Computed values

compound, symmetry, functional, result, measured
NbHfSi2N5, No. 160, r2SCAN, calculated least direct gap 1.61 eV, -
SrGeOSe2, No. 19, HSE06, calculated least direct gap 3.73 eV, band gap 3.16 eV (orthorhombic)
Pb4O7, No. 148, HSE06, calculated least direct gap 1.92 eV; calculated band gap with spin-orbit coupling 1.90 eV; density 7.93 g/cm³; energy above competing phases 67 meV/atom, -
Na2C2O4, No. 14, HSE06, calculated least direct gap 5.14 eV, -